According to r²SCAN, migration of the Mg_Al–V_Al pair in wurtzite AlN (P6_3mc, No. 186) (path: the lowest for long-range travel within one plane, charge -4) (remark: the pair may not be bound; a rival form or path lies close; not checked against measurements) has a migration barrier at a hydrostatic volumetric strain of -1.5% of 2.335 eV, a migration barrier at a hydrostatic volumetric strain of +1.5% of 2.416 eV, an activation energy for migration under -2% biaxial strain in the (001) plane of 2.221 eV, an activation energy for migration under +2% biaxial strain in the (001) plane of 2.547 eV, an activation energy for migration in the most favorable orientation, uniaxially stressed along [100] to -1% strain of 2.246 eV and an activation energy for migration in the most favorable orientation, uniaxially stressed along [100] to +1% strain of 2.334 eV.
At the r²SCAN level, Ca_i migration in 3C-SiC (F-43m, No. 216) (path: the lowest for long-range travel, charge +2) (remark: a rival form or path lies close; not checked against measurements) shows a migration barrier at a hydrostatic volumetric strain of -1.5% of 1.608 eV, a migration barrier at a hydrostatic volumetric strain of +1.5% of 1.566 eV, an Em at -2% biaxial (001) in-plane strain, most favourable orientation of 1.695 eV, an Em at +2% biaxial (001) in-plane strain, most favourable orientation of 1.569 eV, an activation energy for migration in the most favorable orientation, uniaxially stressed along [110] to -1% strain of 1.578 eV and an activation energy for migration in the most favorable orientation, uniaxially stressed along [110] to +1% strain of 1.543 eV.
At the r²SCAN level, F migration by the interstitial mechanism in alpha-quartz SiO2 (P3221) (path: the lowest for long-range travel along one line, charge -1) (remark: a rival form or path lies close; not checked against measurements) shows a migration barrier at a hydrostatic volumetric strain of -1.5% of 0.230 eV, a migration barrier at a hydrostatic volumetric strain of +1.5% of 0.267 eV, an activation energy for migration under -2% biaxial strain in the (001) plane of 0.169 eV, an activation energy for migration in the most favorable orientation, uniaxially stressed along [100] to -1% strain of 0.229 eV and an activation energy for migration in the most favorable orientation, uniaxially stressed along [100] to +1% strain of 0.293 eV.
At the r²SCAN level, F_i migration in HfO2 (Pca2_1, No. 29) (path: the lowest for long-range travel along one line, charge -1) (remark: not checked against measurements) shows a migration barrier at a hydrostatic volumetric strain of -1.5% of 0.828 eV, a migration barrier at a hydrostatic volumetric strain of +1.5% of 0.820 eV, an activation energy for migration under -2% biaxial strain in the (001) plane of 0.719 eV, an activation energy for migration under +2% biaxial strain in the (001) plane of 0.952 eV, a hopping barrier at ε = -1% under uniaxial stress σ ∥ [100] of 0.809 eV and a hopping barrier at ε = +1% under uniaxial stress σ ∥ [100] of 0.847 eV.
At the r²SCAN level, Pt_i migration in wurtzite GaN (P6_3mc, No. 186) (path: the lowest for long-range travel within one plane, charge 0) (remark: not checked against measurements) shows a migration barrier at a hydrostatic volumetric strain of -1.5% of 1.185 eV, a migration barrier at a hydrostatic volumetric strain of +1.5% of 1.147 eV, an activation energy for migration under -2% biaxial strain in the (001) plane of 1.246 eV, an activation energy for migration under +2% biaxial strain in the (001) plane of 1.033 eV, an activation energy for migration in the most favorable orientation, uniaxially stressed along [100] to -1% strain of 1.158 eV and an activation energy for migration in the most favorable orientation, uniaxially stressed along [100] to +1% strain of 1.138 eV.
According to PBEsol, migration of the Ta_Mo–V_Mo pair in bcc Mo (path: the lowest for long-range travel) (remark: a rival form or path lies close; this method missed its lab check) has a migration barrier at a hydrostatic volumetric strain of -1.5% of 1.341 eV, a migration barrier at a hydrostatic volumetric strain of +1.5% of 1.341 eV, an Em at -2% biaxial (110) in-plane strain, most favourable orientation of 1.208 eV, an Em at +2% biaxial (110) in-plane strain, most favourable orientation of 1.221 eV, an activation energy for migration in the most favorable orientation, uniaxially stressed along [100] to -1% strain of 1.333 eV and an activation energy for migration in the most favorable orientation, uniaxially stressed along [100] to +1% strain of 1.336 eV.